In in place of one Ru atom in the top plane of the Ru(10-11) surface was studied in r²SCAN+rVV10 on rescaled rev-vdW-DF2 geometries (remark: the same calculation in rev-vdW-DF2 missed its lab check on pure metals), where its substitution energy of In for Ru (In referenced to gas-phase InH3 minus 3/2 H2, Ru to solid Ru) equals -3.69 eV and its segregation energy E_seg with respect to the same type of site at a depth of 4.4 Å (negative if this site is favoured) equals -2.58 eV.
an Ga atom occupying an Ru site in amorphous Ru80P20 (avg. over sites) was studied in RPBE on r²SCAN geometries (remark: not checked against measurements; a learned potential made the glass), where its E_sub (vs. bulk Ga and bulk Ru) equals -0.57 eV.
a single H-for-Rh substitution 3.3 Å deep in Si-terminated RhSi(011) (MnP prototype) (axis setting b < a < c, H sits beside the vacancy centre, formation of the vacancy included) was studied in BEEF-vdW on rescaled rev-vdW-DF2 geometries (remark: the same calculation in rev-vdW-DF2 missed its lab check on pure metals), where its E_sub(H_Rh), references ½ H2 gas and solid Rh equals 3.03 eV.
Within r²SCAN+rVV10 on rescaled rev-vdW-DF2 geometries, substitutional Sc at the Zr site 4.6 Å below the Si-terminated ZrSi2(021) surface (axis convention c < a < b) (remark: the same calculation in rev-vdW-DF2 missed its lab check on pure metals) is found to have an E_sub (Sc replacing Zr, solid Sc and Zr as references) of 0.41 eV.
substitutional Pd at the Ni site 0.1 Å below the Ni/Si-terminated NiSi(010) surface (unit cell with b < a < c) was studied in RPBE on rescaled rev-vdW-DF2 geometries (remark: the same calculation in rev-vdW-DF2 missed its lab check on pure metals), where its ΔE for host + Pd(s) → host with Pd replacing one Ni + Ni(s, ferromagnetic) equals -0.38 eV and its segregation energy E_seg with respect to the same type of site at a depth of 5.0 Å (negative if this site is favoured) equals -0.59 eV.
Nb in place of one Ta atom 1.2 Å below the Si-terminated TaSi2(10-12) surface was studied in RPBE on rescaled rev-vdW-DF2 geometries (remark: the same calculation in rev-vdW-DF2 missed its lab check on pure metals), where its E_sub (Nb replacing Ta, solid Nb and Ta as references) equals -0.26 eV and its segregation energy E_seg with respect to the same type of site at a depth of 4.2 Å (negative if this site is favoured) equals -0.03 eV.
substitutional Sc at the Al site 2.2 Å below the Al/Ir-terminated IrAl(110) surface was studied in BEEF-vdW on rescaled rev-vdW-DF2 geometries (remark: the same calculation in rev-vdW-DF2 missed its lab check on pure metals), where its E_sub (Sc replacing Al, solid Sc and Al as references) equals -0.05 eV and its segregation energy E_seg with respect to the same type of site at a depth of 4.4 Å (negative if this site is favoured) equals -0.01 eV.
Ir_Mo defect 2.4 Å beneath the Si-terminated hexagonal MoSi2(10-11) surface was studied in RPBE on rescaled rev-vdW-DF2 geometries (remark: the same calculation in rev-vdW-DF2 missed its lab check on pure metals), where its E_sub (Ir replacing Mo, solid Ir and Mo as references) equals -0.06 eV and its segregation energy E_seg with respect to the same type of site at a depth of 4.6 Å (negative if this site is favoured) equals -0.64 eV.
Within PBEsol on r²SCAN geometries, an P atom occupying an Ti site in amorphous TiB2 (avg. over sites) (remark: not checked against measurements; a learned potential made the glass) is found to have an E_sub (vs. bulk P and bulk Ti) of 3.54 eV.
stepped Mo(321) with one Mo atom at a depth of 2.3 Å replaced by Sc was studied in r²SCAN+rVV10 on rescaled rev-vdW-DF2 geometries (remark: the same calculation in rev-vdW-DF2 missed its lab check on pure metals), where its E_sub (Sc replacing Mo, solid Sc and Mo as references) equals -0.07 eV and its segregation energy E_seg with respect to the same type of site at a depth of 4.0 Å (negative if this site is favoured) equals 0.00 eV.
H in place of one Ni atom 4.3 Å below the Al-terminated NiAl(100) surface (H sits at the side of the vacancy, whose formation is included) was studied in BEEF-vdW on rescaled rev-vdW-DF2 geometries (remark: the same calculation in rev-vdW-DF2 missed its lab check on pure metals; the clean slab may be magnetic; run without spin, though it may be magnetic), where its substitution energy E_sub, H on Ni site, μ_H = ½ μ(H2, gas), μ_Ni = μ(ferromagnetic bulk Ni) equals 1.87 eV.
a single Zr impurity on a subsurface Ni site 5.2 Å deep in ferromagnetic Ni(100) was studied in RPBE on rescaled rev-vdW-DF2 geometries (remark: the same calculation in rev-vdW-DF2 missed its lab check on pure metals), where its ΔE for host + Zr(s) → host with Zr replacing one Ni + Ni(s, ferromagnetic) equals -0.88 eV.
In substituting for one Si atom at a depth of 1.9 Å in Co/Si-terminated CoSi2(110) was studied in r²SCAN+rVV10 on rescaled rev-vdW-DF2 geometries (remark: the same calculation in rev-vdW-DF2 missed its lab check on pure metals), where its substitution energy of In for Si (In referenced to gas-phase InH3 minus 3/2 H2, Si to solid Si) equals 0.02 eV and its segregation energy E_seg with respect to the same type of site at a depth of 3.8 Å (negative if this site is favoured) equals 0.02 eV.
Within RPBE on rescaled rev-vdW-DF2 geometries, Sc_Si in NiSi2(111) (Si termination, depth 1.4 Å) (remark: the same calculation in rev-vdW-DF2 missed its lab check on pure metals) is found to have an E_sub (Sc replacing Si, solid Sc and Si as references) of 0.19 eV and a segregation energy E_seg with respect to the same type of site at a depth of 4.6 Å (negative if this site is favoured) of 0.69 eV.
an Ge atom occupying an Ta site in amorphous TaC (avg. over sites) was studied in PBEsol on r²SCAN geometries (remark: not checked against measurements; a learned potential made the glass), where its E_sub (vs. bulk Ge and bulk Ta) equals 3.45 eV.
Within r²SCAN+rVV10 on rescaled rev-vdW-DF2 geometries, Si-terminated C49-TiSi2(021) with one Ti atom 4.5 Å below the surface replaced by Ni (a < c < b axis convention, Ni leaves the site on relaxation) (remark: the same calculation in rev-vdW-DF2 missed its lab check on pure metals; the real surface would probably be partly covered by its own adatoms) is found to have a substitutional formation energy referenced to ferromagnetic solid Ni and to solid Ti of 2.71 eV.
Within r²SCAN+rVV10 on rescaled rev-vdW-DF2 geometries, Zr substituting for one Pt atom in the first layer of the Pt(111) surface (remark: the same calculation in rev-vdW-DF2 missed its lab check on pure metals) is found to have an E_sub (Zr replacing Pt, solid Zr and Pt as references) of -4.13 eV and a segregation energy E_seg with respect to the same type of site at a depth of 4.6 Å (negative if this site is favoured) of 0.53 eV.
Within BEEF-vdW on rescaled rev-vdW-DF2 geometries, H in place of one Rh atom 2.3 Å below the Al/Rh-terminated RhAl(110) surface (H sits at the side of the vacancy, whose formation is included) (remark: the same calculation in rev-vdW-DF2 missed its lab check on pure metals) is found to have an E_sub(H_Rh), references ½ H2 gas and solid Rh of 2.64 eV and a segregation energy E_seg with respect to the same type of site at a depth of 4.3 Å (negative if this site is favoured) of -0.37 eV.
substitutional H at a site 1.2 Å below the Rh(110) surface (H at the vacancy edge, cost of creating the vacancy included) was studied in BEEF-vdW on rescaled rev-vdW-DF2 geometries (remark: the same calculation in rev-vdW-DF2 missed its lab check on pure metals), where its E_sub(H_Rh), references ½ H2 gas and solid Rh equals 1.16 eV and its segregation energy E_seg with respect to the same type of site at a depth of 5.2 Å (negative if this site is favoured) equals -0.51 eV.
Within RPBE on rescaled rev-vdW-DF2 geometries, a single Hf-for-Ru substitution in the terminating Al/Ru plane of RuAl(110) (remark: the same calculation in rev-vdW-DF2 missed its lab check on pure metals) is found to have an E_sub (Hf replacing Ru, solid Hf and Ru as references) of -0.55 eV and a segregation energy E_seg with respect to the same type of site at a depth of 4.2 Å (negative if this site is favoured) of -0.77 eV.
substitutional Rh at a site 1.2 Å below the Cu(110) surface was studied in rev-vdW-DF2 (remark: this method missed its lab check on pure metals), where its E_sub (Rh replacing Cu, solid Rh and Cu as references) equals 0.05 eV and its segregation energy E_seg with respect to the same type of site at a depth of 3.7 Å (negative if this site is favoured) equals 0.10 eV.
Within RPBE on rescaled rev-vdW-DF2 geometries, Ag in place of one Ti atom 2.2 Å below the Ti(0001) surface (remark: the same calculation in rev-vdW-DF2 missed its lab check on pure metals; magnetic, but relaxed without spin) is found to have an E_sub (Ag replacing Ti, solid Ag and Ti as references) of 0.59 eV and a segregation energy E_seg with respect to the same type of site at a depth of 4.5 Å (negative if this site is favoured) of 0.36 eV.
substitutional Ir at the Al site 4.1 Å below the Al/Co-terminated CoAl(110) surface was studied in RPBE on rescaled rev-vdW-DF2 geometries (remark: the same calculation in rev-vdW-DF2 missed its lab check on pure metals), where its E_sub (Ir replacing Al, solid Ir and Al as references) equals 2.17 eV.
an Zn atom occupying an Ni site in amorphous Ni60Nb40 (avg. over sites) was studied in PBEsol on r²SCAN geometries (remark: not checked against measurements; a learned potential made the glass; only 2 sites gave a value), where its E_sub (vs. bulk Zn and bulk Ni) equals 0.47 eV.